## reaction Ru(cymene)(chd)* → Ru(cyclo[C(CH(CH2)(CH3))CHCHC(CH3)CHCH])(chd)* + H* on Ru(10-15) precovered with 5.9 O per nm², 1.69 nm² cell, chd: 1,3-cyclohexadiene, cymene: p-cymene
RPBE//rev-vdW-DF2 results
remark: the layer rearranges into a higher form than its reference, and a lower one may exist; the search may have missed a lower arrangement of the layer
transition-state energy referenced to the vapor-phase reactant: 1.61 eV